First-principles data

[PET-OMat-S (machine-learned potential)] rhombohedral Cd5SSe4 (R3m, rhombohedral): Voigt–Reuss–Hill shear modulus = 15.56 GPa, Young's modulus E in the Hill approximation = 41.93 GPa, elastic stiffness c11 = 71.08 GPa, elastic stiffness c12 = 35.10 GPa, elastic stiffness c13 = 30.72 GPa, elastic stiffness c33 = 76.49 GPa
[EAM (force field)] cubic ZrPdCu4 (F-43m, cubic): Voigt–Reuss–Hill shear modulus = 54.52 GPa, Young's modulus E in the Hill approximation = 145.8 GPa, elastic stiffness c11 = 203.7 GPa, elastic stiffness c12 = 122.5 GPa, elastic stiffness c44 = 66.39 GPa, Hill-averaged Poisson ratio = 0.338